DFT results

According to DFT-PBEsol, HfZrGe2 (R-3m, no. 166) (on the lattice of HfTiGe2) has an intrinsic resistivity at 300 K of 29.4 uOhm cm.
At the DFT-PBEsol level, TiW2Ru (Immm, no. 71) shows an intrinsic resistivity at 300 K of 11.1 uOhm cm.
At the DFT-r2SCAN level, V4ZnAlC2 (P-6m2, no. 187) shows an intrinsic resistivity at 300 K of 48.1 uOhm cm.
According to DFT-PBEsol, MgLaPdSi2 (I-4m2, no. 119) has an intrinsic resistivity at 300 K of 15.7 uOhm cm.
According to DFT-r2SCAN, Ti2Ru (Cmcm, no. 63) has an intrinsic resistivity at 300 K of 24.6 uOhm cm.
At the DFT-r2SCAN level, VW2C2N (Amm2) (remark: doubtful) shows an intrinsic resistivity at 300 K of 19.5 uOhm cm.
According to DFT-PBEsol, ScHfIr2 (I4/mmm) has an intrinsic resistivity at 300 K of 11.8 uOhm cm.
According to DFT-r2SCAN, Ta2AuAl (P4/mmm, no. 123) (remark: doubtful) has an intrinsic resistivity at 300 K of 19.6 uOhm cm.
According to DFT-r2SCAN, TiIrCuAl (F-43m, no. 216) has an intrinsic resistivity at 300 K of 62.5 uOhm cm.
According to DFT-PBEsol, TiW3 (P2/m, no. 10) has an intrinsic resistivity at 300 K of 11.2 uOhm cm.
At the DFT-PBEsol level, LaPdCuGa (R3m, no. 160) shows an intrinsic resistivity at 300 K of 34.1 uOhm cm.
At the DFT-PBEsol level, WVN (P3m1, no. 156) shows an intrinsic resistivity at 300 K of 21.5 uOhm cm.
According to DFT-r2SCAN, Hf3VN4 (Pmm2, no. 25) has an intrinsic resistivity at 300 K of 71.1 uOhm cm.
According to DFT-PBEsol, Ba2SrNa (Cmmm, no. 65) (on the lattice of Ba2SrCa) has an intrinsic resistivity at 300 K of 69.0 uOhm cm.
As measured, PtGe2 (Pnnm) has a resistivity of 28.2 μΩ cm. At the DFT-PBEsol level, platinum digermanide (PtGe2) (Pnnm, no. 58) shows an intrinsic resistivity at 300 K of 24.8 uOhm cm.
At the DFT-PBEsol level, BaPdP (P-6m2, no. 187) shows an intrinsic resistivity at 300 K of 31.8 uOhm cm.